DFT results

DFT-HSE06 run on Cs2Na2BaSb2 (R-3m) finished: calculated band-gap energy = 1.39 eV
DFT-HSE06 run on cubic BiIrZr (F-43m, no. 216) finished: calculated band-gap energy = 0.98 eV
r2SCAN+rVV10 run on tetragonal BeIrThSi2 (I4mm, no. 107) finished: calculated band-gap energy = 0.00 eV
DFT-r2SCAN run on tetragonal NaRbO (P4/nmm, no. 129) finished: calculated band-gap energy = 2.92 eV